First-principles data

zinc-blende AlP (space group F-43m) by MS2 -> average volume per atom 21 Å³/atom
PdIn (space group Pm-3m) by rVV10 -> average volume per atom 19 Å³/atom